{"compound": "monoclinic InSb3S6", "space_group": "P21/m, no. 11", "method": "r2SCAN+rVV10", "V/N [Å^3/atom]": 24}
{"compound": "hexagonal Mg2Sn3O8", "space_group": "P63mc, no. 186", "method": "DFT-r2SCAN", "V/N [Å^3/atom]": 12}
{"compound": "MgOsO4", "space_group": "Cmmm", "method": "DFT-r2SCAN", "magnetization M [μ_B/atom]": 0.0}
{"compound": "trigonal SrBi2O6", "space_group": "P-31m, no. 162", "method": "PBEsol, with HSE06's band energies", "acoustic-phonon resistivity share ρac/ρ for electrons (nearest 5%) [%]": 0.00, "electron transport relaxation time τe [fs]": 19, "mobility of electrons along the most favourable axis, calculated with full matrix elements [cm² V⁻¹ s⁻¹]": 89, "absolute value of the Seebeck coefficient S at n = 10¹⁸ cm⁻³ (n-type, same model) [μV/K]": 340, "n-type density-of-states effective mass from HSE06 bands [m₀]": 0.42, "basal-plane electron mobility (tetragonal, trigonal or hexagonal crystal) [cm² V⁻¹ s⁻¹]": 89}
{"compound": "orthorhombic SiPN3", "space_group": "Pmn21, no. 31", "method": "DFT-r2SCAN", "heat of formation [eV/atom]": -0.8}
{"compound": "chalcopyrite ZnGeSb2", "method": "DFT-r2SCAN", "D_calc [g/cm^3]": 5.57, "energy relative to the most stable decomposition products [meV/atom]": 17, "cohesive energy [eV/atom]": 2.67}
{"compound": "orthorhombic HfZr5N3", "space_group": "Cmmm, no. 65", "method": "r2SCAN+rVV10", "D_calc [g/cm^3]": 7.85, "energy relative to the most stable decomposition products [meV/atom]": 3, "cohesive energy [eV/atom]": 7.09, "density of states at the Fermi energy [per eV per atom]": 0.42}
{"compound": "orthorhombic Mg2Pd2Ga", "space_group": "Immm, no. 71", "method": "DFT-r2SCAN", "magnetization M [μ_B/atom]": 0.0}
{"compound": "tetragonal Ge2VO6", "space_group": "P42/mnm, no. 136", "method": "r2SCAN+U", "heat of formation [eV/atom]": -2.1}
{"compound": "tetragonal Nb8Os", "space_group": "I4/mmm, no. 139", "method": "Eliashberg theory (on r2SCAN's linear response, with PBEsol's spin-orbit correction)", "ξ0 (clean limit, r2SCAN + any SOC correction) [nm]": 137, "electron–phonon coupling constant times mean square phonon energy (r2SCAN, including any spin–orbit correction) [meV²]": 241, "logarithmic average phonon frequency ω_log in r2SCAN, including any spin-orbit correction [meV]": 17.1}
{"compound": "chalcopyrite AgAlSe2", "space_group": "I-42d, no. 122", "method": "a thermal average over PBEsol's bands (fitted to HSE06's)", "m*_cond (electrons, HSE06 bands) [m₀]": 0.177}
{"compound": "LN-type ZnTiO3", "method": "r2SCANh", "remark": "without LO-TO splitting", "highest optical phonon frequency at Γ [cm^-1]": 801}